Calculated properties

negative-ion formation pathway Rh(NH₂) + e⁻ → NH₂⁻ + Rh in the gas phase | B2GP-PLYP-D3(BJ)//ωB97X-D3(BJ) (remark: not checked against measurements; a ground state's spin is unsure; an atom's spin-orbit lowering may be too small) | thermochemical threshold energy at 0 K 1.84 eV
gas-phase dissociative ionization e⁻ + SiMe2(NH2) → SiMe2⁺ + NH2 + 2 e⁻ | ωB97M-V//ωB97X-D3(BJ) (remark: not checked against measurements) | thermochemical threshold energy at 0 K 11.07 eV
gas-phase ion-pair formation e⁻ + In(CH2SiMe3)Cl2 → In(CH2SiMe3)Cl⁺ + Cl⁻ + e⁻ | r2SCAN-D4//ωB97X-D3(BJ) (remark: not checked against measurements) | thermochemical threshold energy at 0 K 6.96 eV
gas-phase electron-impact dissociative ionization e + Si₂H₆ → SiH₃⁺ + SiH₃ + 2e | PBE0-D3(BJ)//ωB97X-D3(BJ) (remark: not checked against measurements) | thermochemical threshold energy at 0 K 11.38 eV
gas-phase dissociative ionization e⁻ + nPrOH → CH3CH2CHOH + H⁺ + 2 e⁻, parent molecule: 1-propanol | r2SCAN-D4//ωB97X-D3(BJ) | thermochemical threshold energy at 0 K 17.39 eV
gas-phase negative ion formation via e⁻ + RuO₂(OH)₂ → RuO(OH)₂⁻ + O | ωB97M-V//ωB97X-D3(BJ) (remark: not checked against measurements; unsure, as CCSD(T) disagrees) | thermochemical threshold energy at 0 K 1.65 eV
the gas-phase dissociative ionization e⁻ + NH2OH → NH2⁺ + OH + 2 e⁻, parent molecule: hydroxylamine | PBE0-D3(BJ)//ωB97X-D3(BJ) | thermochemical threshold energy at 0 K 13.69 eV
gas-phase negative ion formation via e⁻ + GaH₃(CO) → GaH₂(CO)⁻ + H | ωB97M-V//ωB97X-D3(BJ) (remark: not checked against measurements) | thermochemical threshold energy at 0 K 2.12 eV
the gas-phase dissociative electron attachment e⁻ + FeO(OH)2 → Fe(OH)2 + O⁻ | CCSD(T)//ωB97X-D3(BJ) (remark: not checked against measurements; some of this molecule's thresholds have a large triples correction) | thermochemical threshold energy at 0 K 1.63 eV
the gas-phase dissociative ionization e⁻ + CHF=CF → C2HF⁺ + F + 2 e⁻, parent molecule: 1,2-difluorovinyl radical | PBE0-D3(BJ)//ωB97X-D3(BJ) (remark: not checked against measurements) | thermochemical threshold energy at 0 K 13.51 eV
gas-phase negative ion formation via e⁻ + VO(NH₂)₂ → V(NH₂)₂⁻ + O | r2SCAN-D4//ωB97X-D3(BJ) (remark: not checked against measurements; a ground state's spin is unsure) | thermochemical threshold energy at 0 K 6.72 eV
the gas-phase dissociative electron attachment e⁻ + In(O)Me → InMe⁻ + O | r2SCAN-D4//ωB97X-D3(BJ) (remark: not checked against measurements) | thermochemical threshold energy at 0 K 3.31 eV
gas-phase dissociative electron attachment e⁻ + ZrCl2(NMe2)2 → ZrCl(NMe2)2⁻ + Cl | PBE0-D3(BJ)//ωB97X-D3(BJ) (remark: not checked against measurements) | thermochemical threshold energy at 0 K 4.87 eV
the gas-phase dissociative electron attachment e⁻ + Ru(allyl)Cl(CO) → RuCl(CO) + allyl⁻ | r2SCAN-D4//ωB97X-D3(BJ) (remark: not checked against measurements; a ground state's spin is unsure) | thermochemical threshold energy at 0 K 3.00 eV
reaction ZrFCl(g) + e⁻ → ZrCl(g) + F⁻(g) | PBE0-D3(BJ)//ωB97X-D3(BJ) (remark: not checked against measurements; a ground state's spin is unsure) | thermochemical threshold energy at 0 K 3.43 eV
the gas-phase ion-pair formation e⁻ + MoCl4(NH2) → MoCl4⁻ + NH2⁺ + e⁻ | ωB97M-V//ωB97X-D3(BJ) (remark: not checked against measurements) | thermochemical threshold energy at 0 K 10.22 eV
gas-phase ion-pair formation e⁻ + Ta(NtBu)H2 → TaH2⁻ + NtBu⁺ (rearranged) + e⁻ | B2GP-PLYP-D3(BJ)//ωB97X-D3(BJ) (remark: not checked against measurements; a ground state's spin is unsure; spin-contaminated) | thermochemical threshold energy at 0 K 11.95 eV
gas-phase dissociative electron attachment e⁻ + Ti(SiH3)(OMe)3 → Ti(SiH3)(OMe)2 + OCH3⁻ | r2SCAN-D4//ωB97X-D3(BJ) (remark: not checked against measurements) | thermochemical threshold energy at 0 K 3.05 eV
gas-phase electron-impact dissociative ionization e + WO₂S → WOS⁺ + O + 2e | r2SCAN-D4//ωB97X-D3(BJ) (remark: not checked against measurements) | thermochemical threshold energy at 0 K 14.87 eV
the gas-phase ion-pair formation e⁻ + HfHF2 → HfF2⁺ + H⁻ + e⁻ | B2GP-PLYP-D3(BJ)//ωB97X-D3(BJ) (remark: not checked against measurements) | thermochemical threshold energy at 0 K 10.07 eV
dissociative (e,2e) reaction of gas-phase CCl₃Br leading to neutral CCl₃ and the Br⁺ ion | B2GP-PLYP-D3(BJ)//ωB97X-D3(BJ) (remark: this method's mean absolute error is over its lab check's limit) | thermochemical threshold energy at 0 K 13.86 eV
the gas-phase dissociative ionization e⁻ + GaCl2(NEtMe) → GaCl(NEtMe)⁺ + Cl + 2 e⁻ | r2SCAN-D4//ωB97X-D3(BJ) (remark: not checked against measurements) | thermochemical threshold energy at 0 K 11.27 eV
gas-phase dissociative electron attachment e⁻ + Ru(PhEt)(chd) → Ru(PhEt)⁻ + chd, PhEt: ethylbenzene, chd: 1,3-cyclohexadiene | B2GP-PLYP-D3(BJ)//ωB97X-D3(BJ) (remark: not checked against measurements) | thermochemical threshold energy at 0 K 3.62 eV
reaction MoHCl₂(g) + e⁻ → MoCl₂(g) + H⁻(g) | r2SCAN-D4//ωB97X-D3(BJ) (remark: not checked against measurements) | thermochemical threshold energy at 0 K 1.81 eV